- Mo3B2 (Cmmm, no. 65): LDA TDDFT reflectance at 58.4 nm 38.6 %, TDDFT reflectance at 30.4 nm 3.43 %, TD-DFT optical penetration depth δp at λ = 58.4 nm 5.9 nm, TD-DFT optical penetration depth δp at λ = 30.4 nm 6.8 nm
- WC-type OsB: LDA TDDFT reflectance at 58.4 nm 43.2 %, TDDFT reflectance at 30.4 nm 1.97 %, TD-DFT optical penetration depth δp at λ = 58.4 nm 4.3 nm, TD-DFT optical penetration depth δp at λ = 30.4 nm 22.0 nm
- Al2Ru4SiB2 (P4/mmm, no. 123): r2SCAN TDDFT reflectance at 58.4 nm 28.5 %, TDDFT reflectance at 30.4 nm 1.15 %, TD-DFT optical penetration depth δp at λ = 58.4 nm 7.1 nm, TD-DFT optical penetration depth δp at λ = 30.4 nm 22.3 nm
- Al2Mo9Si (P42/mmc, no. 131): r2SCAN TDDFT reflectance at 58.4 nm 27.5 %, TDDFT reflectance at 30.4 nm 3.31 %, TD-DFT optical penetration depth δp at λ = 58.4 nm 8.6 nm, TD-DFT optical penetration depth δp at λ = 30.4 nm 6.4 nm
- V3B3C (Cmcm, no. 63): r2SCAN TDDFT reflectance at 58.4 nm 36.6 %, TDDFT reflectance at 30.4 nm 0.34 %, TD-DFT optical penetration depth δp at λ = 58.4 nm 6.3 nm, TD-DFT optical penetration depth δp at λ = 30.4 nm 23.2 nm
- Pt4B (Pmma, no. 51): LDA TDDFT reflectance at 58.4 nm 22.6 %, TDDFT reflectance at 30.4 nm 2.89 %, TD-DFT optical penetration depth δp at λ = 58.4 nm 4.7 nm, TD-DFT optical penetration depth δp at λ = 30.4 nm 10.3 nm
- Be16UC9 (R-3m, no. 166): r2SCAN TDDFT reflectance at 58.4 nm 33.7 %, TDDFT reflectance at 30.4 nm 1.27 %, TD-DFT optical penetration depth δp at λ = 58.4 nm 8.5 nm, TD-DFT optical penetration depth δp at λ = 30.4 nm 35.5 nm
- ReW2B2C2 (P63mc, no. 186): r2SCAN TDDFT reflectance at 58.4 nm 45.6 %, TDDFT reflectance at 30.4 nm 0.62 %, TD-DFT optical penetration depth δp at λ = 58.4 nm 4.9 nm, TD-DFT optical penetration depth δp at λ = 30.4 nm 23.1 nm
- Ta4HfN3 (R-3m, no. 166): LDA TDDFT reflectance at 58.4 nm 21.4 %, TDDFT reflectance at 30.4 nm 3.5 %, TD-DFT optical penetration depth δp at λ = 58.4 nm 7.2 nm, TD-DFT optical penetration depth δp at λ = 30.4 nm 6.3 nm
- Mo4Rh3B4 (Fmmm): LDA TDDFT reflectance at 58.4 nm 27.6 %, TDDFT reflectance at 30.4 nm 2.65 %, TD-DFT optical penetration depth δp at λ = 58.4 nm 5.9 nm, TD-DFT optical penetration depth δp at λ = 30.4 nm 8.3 nm
- Al2Tc3MoB4 (Amm2, no. 38): LDA TDDFT reflectance at 58.4 nm 34.1 %, TDDFT reflectance at 30.4 nm 0.72 %, TD-DFT optical penetration depth δp at λ = 58.4 nm 7.1 nm, TD-DFT optical penetration depth δp at λ = 30.4 nm 15.6 nm
- MoPt2-type Pt2W: r2SCAN TDDFT reflectance at 58.4 nm 29.8 %, TDDFT reflectance at 30.4 nm 1.41 %, TD-DFT optical penetration depth δp at λ = 58.4 nm 4.0 nm, TD-DFT optical penetration depth δp at λ = 30.4 nm 11.0 nm
- W9Al2Si (P-3c1): r2SCAN TDDFT reflectance at 58.4 nm 35.6 %, TDDFT reflectance at 30.4 nm 0.33 %, TD-DFT optical penetration depth δp at λ = 58.4 nm 8.0 nm, TD-DFT optical penetration depth δp at λ = 30.4 nm 25.1 nm